Simulation summary

HISS predicts that oxygen vacancy (V_O) in the vicinity of the SiO₂/GaN(1-100) interface (at a depth of 2.2 Å in amorphous SiO₂ from interface 2, 2-fold coordinated by Si) (remark: one site in one model; shallow levels aren't counted) has a preferred charge state in the p-type limit (Fermi level at the GaN VBM) of 2 e and a q (EF at GaN CBM) of 0.00 e.